* MgZnGa (C2/m): DFT (r2SCAN) E_form -0.12 eV atom⁻¹